Computed values

KSe (P-62m)
functional: HSE06@PBE
calculated band gap: 1.62 eV